First-principles data

neutral K atom interacting with a neutral Kr atom in vacuum, lowest-energy state found, with respect to the isolated atoms by scalar-relativistic CCSD(T) (remark: not checked against measurements) → pair potential V(r) at r = 1.5 Å 28.06 eV, pair potential V(r) at r = 1.6 Å 20.69 eV, pair potential V(r) at r = 1.8 Å 11.09 eV, pair potential V(r) at r = 2 Å 5.807 eV, pair potential V(r) at r = 2.2 Å 2.985 eV, pair potential V(r) at r = 2.4 Å 1.518 eV
AlN(0001) fully covered by NH2 and NH3 in a 3:1 ratio, one per top Al site, reaction Hacac → C5H7O2* + H* (Hacac = acetylacetone (enol)), in-plane cell area 1.00 nm², pressure of the gas 10 Pa by transition-state theory on r2SCAN+rVV10 (remark: this method missed its lab check on sticking probabilities; from a constrained structure, not a true saddle; the polar slab has an unscreened field; the product can fall back, so it assumes a further step that takes 1 s; with estimated vibrations) → log10(net TOF / s⁻¹) at 150 °C, without competing reactions -6.9, log10(net TOF / s⁻¹) at 250 °C, without competing reactions -8.1, log10(net TOF / s⁻¹) at 350 °C, without competing reactions -8.8, log10(net TOF / s⁻¹) at 450 °C, without competing reactions -9.4
the gas-phase dissociative electron attachment e⁻ + GeOCl → GeO + Cl⁻ by B2GP-PLYP-D3(BJ)//ωB97X-D3(BJ) (remark: not checked against measurements) → E_th (thermochemical, 0 K) -2.40 eV
amorphous 5:1:6 indium-gallium-zinc oxide, Zn atom (neighbours O at 1.96, 1.99, 2.08 and 2.17 Å; H at 1.68 Å; nearest metal In at 2.96 Å; 1.68 Å from the defect) at interstitial H (charge 0; as H on metal; nearest metals Zn at 1.7 Å, Zn at 2.0 Å, Zn at 2.5 Å, In at 2.6 Å and Zn at 3.0 Å) by HSE06 on r2SCAN geometries (remark: a learned potential made the glass; the structure isn't a minimum in HSE06; the isotropic part lacks core polarization; this form is never the stable one in HSE06) → isotropic part of the ⁶⁷Zn hyperfine interaction -46.0 MHz, ⁶⁷Zn HFC tensor principal value of least magnitude -27.1 MHz, intermediate-magnitude principal value of the ⁶⁷Zn hyperfine tensor -52.4 MHz, largest-magnitude principal value of the ⁶⁷Zn hyperfine tensor -58.6 MHz
m-ZrO2, oxygen vacancy next to a gallium atom occupying a zirconium lattice site, charge -1, on the O site with 3 Zr at 2.05 to 2.16 Å, atom: Ga with 3 O at 1.95 to 2.38 Å, part of the defect by HSE06 ΔSCF on r2SCAN geometries (remark: such values missed their lab check, which had only other elements) → Ga 2p core-level binding energy shift relative to substitutional Ga on the Zr site in charge state -1 -0.31 eV
gaseous Si2HCl5, name: pentachlorodisilane by binary-encounter-Bethe (BEB) theory on Hartree-Fock orbitals with an ωB97M-V threshold (remark: not checked against measurements) → rate coefficient for ionization by electron impact (Maxwell–Boltzmann distribution, k_BT_e = 2 eV) 2.6e-16 m³/s, rate coefficient for ionization by electron impact (Maxwell–Boltzmann distribution, k_BT_e = 3 eV) 2.8e-15 m³/s, rate coefficient for ionization by electron impact (Maxwell–Boltzmann distribution, k_BT_e = 5 eV) 2.2e-14 m³/s, rate coefficient for ionization by electron impact (Maxwell–Boltzmann distribution, k_BT_e = 10 eV) 1.3e-13 m³/s
bare Au(111), ordered monolayer of the thiol C10H5F17S (R-SH → RS* + ½ H2, R = 1H,1H,2H,2H-perfluorodecyl) by BEEF-vdW on rev-vdW-DF2 geometries (remark: this kind of calculation missed its lab check; without the metal adatoms that real thiolates bind; without the herringbone reconstruction) → energetically most favorable coverage on a per-molecule basis (out of 2.29, 2.75 and 3.43) 3.43 molecules/nm²
an N dangling bond (backed by two Si) near the interface of nitrided SiO2 on Si(001), 1.9 Å into the amorphous SiO2 from interface 2, total charge 0, reaction: N-H + H′2 → N-H′ + HH′ by DFT (r2SCAN) (remark: one path at one site in one model; only H's modes are counted; the same calculation in HSE06 missed its lab check) → ΔE_ZPE‡ (forward, H) -0.021 eV, zero-point energy correction to the forward activation energy, with deuterium -0.015 eV, ZPVE correction to the reverse reaction barrier with H -0.020 eV, ΔZPE‡_rev (D) -0.014 eV, zero-point energy correction to the reaction energy, with hydrogen -0.001 eV, zero-point energy correction to the reaction energy, with deuterium -0.001 eV
InGaZnO4 in the amorphous state, Zn atom (bonded to 4 O; 3.54 Å from the defect) at interstitial H (charge -1; as H on metal; nearest metals Zn at 1.6 Å, Ga at 1.7 Å, Zn at 3.0 Å, Zn at 3.2 Å and Ga at 3.3 Å) by HSE06 on r2SCAN geometries (remark: such values missed their lab check; a learned potential made the glass; usually not the lowest form at this charge) → QCC C_Q for Zn-67 -18.7 MHz
amorphous In-Ga-Zn oxide (In:Ga:Zn = 1:3:6), Zn atom (bonded to 4 O; 2.38 Å from the defect) at interstitial H (charge -1; as a hydroxyl; nearest metals Zn at 2.4 Å, Ga at 2.4 Å, Zn at 2.6 Å, Ga at 2.9 Å and Zn at 3.2 Å) by DFT (r2SCAN) (remark: such values missed their lab check; a learned potential made the glass; it may ionize in a larger cell; metals trap two of the electrons, and in HSE06 such forms are almost never as stable as charge +1) → QCC C_Q for Zn-67 -10.9 MHz, asymmetry parameter of the nuclear quadrupole interaction 0.58
neutral C atom interacting with a neutral Lu atom in vacuum, different orbitals for different spins, lowest state found by scalar-relativistic r2SCAN → difference between the numbers of majority- and minority-spin electrons at 0.2 Å 3, difference between the numbers of majority- and minority-spin electrons at 0.3 Å 1, difference between the numbers of majority- and minority-spin electrons at 0.35 Å 1, difference between the numbers of majority- and minority-spin electrons at 0.4 Å 1, difference between the numbers of majority- and minority-spin electrons at 0.45 Å 1, difference between the numbers of majority- and minority-spin electrons at 0.5 Å 1
a-SiBCN (8 at.% H, Si28B24N54C8H10 supercell), one Ne atom, at the bottleneck of one simulation cell, in a ring of 8 Si, 3 B and 11 N atoms, centered 1.97 Å from the nearest atom of the unperturbed glass, shortest contact Ne–H 2.06 Å by rev-vdW-DF2 on r2SCAN+rVV10 geometries (remark: not checked against measurements; the glass is a bond-switching model) → permeation barrier (highest point on the lowest-barrier path through the glass, relative to the free gas) 0.53 eV, E_TS − E_min for diffusion (TS: highest point of the easiest path through the glass, min: lowest-energy site) 0.66 eV
gas-phase reaction Ni(iPr-dad)2 → Ni(CH3CH(CH3)NCHCHNCHCH3)(iPr-dad) + CH3, iPr-dad: 1,4-diisopropyl-1,4-diazabutadiene by ωB97M(2)//PBE0-D3(BJ) (remark: not checked against measurements; a ground state's spin is unsure) → ΔH_rxn at 298 K 226.4 kJ mol⁻¹
H/Si0.5Ge0.5(100)-(2×1) at a coverage of one H on each dimer atom, etch step (*Ge)2(*GeH)SiF + HF(g) → (*Ge)(*GeH)SiF2 + *GeH (HF breaking the Si-Ge back bond), site: Si, initial bonds: F 1.61 Å, Ge 2.38 Å, Ge 2.39 Å, Ge 2.45 Å, bond broken: 2.39 Å, cell area: 1.22 nm² by r2SCAN+rVV10 (remark: one random arrangement of the alloy) → newly formed Si–F bond distance in the product state 1.60 Å, newly formed Ge–H bond distance in the product state 1.54 Å
gas-phase dissociative ionization e⁻ + Hf(NH2)(NMe2)3 → Hf(NMe2)3⁺ + NH2 + 2 e⁻ by r2SCAN-D4//ωB97X-D3(BJ) (remark: not checked against measurements) → E_th (thermochemical, 0 K) 9.65 eV
Ir(111), with a quarter layer of O in fcc hollows (2×2), C atom (bonded to 3 H and N; one of 3 alike) of intact adsorbed NMe3, coverage 0.98 per nm² by PBEsol ΔSCF on r2SCAN+rVV10 geometries (remark: not checked against measurements) → core-level C 1s binding-energy shift (relative to C bonded to 3 H and N in gaseous NMe3, after adding the adsorbate-free surface's work function) -0.50 eV
extra Mo atom in amorphous fluorosilicate glass (SiOF) with 7% F, net charge +3, Fermi energy at midgap, cell average over ground-state sites by r2SCAN+rVV10 on r2SCAN geometries (remark: not checked against measurements; the glass is a bond-switching model) → solution energy referenced to bulk Mo 8.32 eV, solution energy relative to a free Mo atom 2.33 eV
gas-phase fragmentation of SiF2I⁺ to F⁺ and neutral SiFI by ωB97M-V//ωB97X-D3(BJ) (remark: not checked against measurements) → D(0 K) 13.88 eV
TiN (100), bare, CF3COOH adsorbed, 1.16 nm² of surface per supercell by r2SCAN+rVV10 → d_min(O_molecule–Ti_surface) 1.88 Å, d_min(C_molecule–Ti_surface) 2.25 Å, largest C-O bond stretch on adsorption 18 %, Bader net charge of the adsorbate -1.21 e
gaseous Pd(iPrCp)2 by PBE0-D3(BJ) (remark: a ground state's spin is unsure) → relative energy of the singlet state with respect to the triplet 0.3 kJ mol⁻¹
Co [Fm-3m], cleavage fracture on (100) planes, bulk interplanar distance at the cut d = 1.73 Å by DFT (PBEsol) → maximum local magnetic moment at a rigid opening of 1.05 Å 1.85 Bohr magnetons, maximum local magnetic moment at a rigid opening of 1.4 Å 1.87 Bohr magnetons, maximum local magnetic moment at a rigid opening of 1.9 Å 1.88 Bohr magnetons, maximum local magnetic moment at a rigid opening of 2.6 Å 1.87 Bohr magnetons, maximum local magnetic moment at a rigid opening of 3.6 Å 1.87 Bohr magnetons, largest site magnetic moment with the two halves moved rigidly far apart 1.86 Bohr magnetons
gaseous Fe(CO)(NO)2, name: carbonyldinitrosyliron by binary-encounter-Bethe (BEB) theory on Hartree-Fock orbitals with an ωB97M-V threshold (remark: not checked against measurements; its ionization threshold is unsure; Hartree-Fock's electronic state may differ from DFT's; spin-contaminated) → peak total electron-impact ionisation cross-section 10.5 Å², peak position of the electron-impact ionization cross section 104 eV
zinc and tungsten co-doped AlN, hexagonal BN-like polymorph with planarity enforced, 25% and 8.33% of cation sites respectively, σ = 0, single SQS configuration, Al32Zn12W4N48 by DFT-LDA (remark: not checked against measurements; an electronic state is unsure; a structure has almost no gap, so the k-mesh may be too coarse) → energy difference from the wurtzite phase, E − E_wurtzite 173.7 meV per formula unit
amorphous Al2O3 with 7.2 OH per 100 Å² of surface, reaction O-H* + Ru(cymene)(chd) → O-Ru(cymene)(chd·H)* (Ru(cymene)(chd) = (1,3-cyclohexadiene)(p-cymene)ruthenium), in-plane cell area 1.11 nm², pressure of the gas 10 Pa by transition-state theory on r2SCAN+rVV10 (remark: this method missed its lab check on sticking probabilities; a lower path may exist; crowded by its periodic images; includes a surface proton's move; one patch of a glass that a learned potential made; the saddle may be that of another motion; the slab has a lower form) → k_B T² d ln k/dT for the reaction from the adsorbed state at 250 °C 1.03 eV, log10 of the forward prefactor in s⁻¹ at 250 °C, with the adsorbed state as the initial state 11.5, log10 of the rate constant from the adsorbed state in s⁻¹ at 250 °C 1.6, log10(r_fwd / s⁻¹) per site at 250 °C, reverse reaction neglected -1.6